Calculations on the band of the O-H stretch of OH bonded to Hf and Si (one mode per cell) at the reacting site before the step Hf-O-H* + SiH(NMe2)3 → Hf-O-SiH(NMe2)2* + HNMe2 (earlier: HfCl4 binds at O-H and loses Cl as HCl, then H2O replaces the grafted group's Cl with OH, releasing HCl (three times)) on SiO₂(101) (α-cristobalite, 4.9 single silanols/nm²) (1.6 nm² supercell) with PBEsol (remark: not checked against measurements) yield a per-cell infrared absorption intensity for light polarized normal to the surface of 23 km/mol.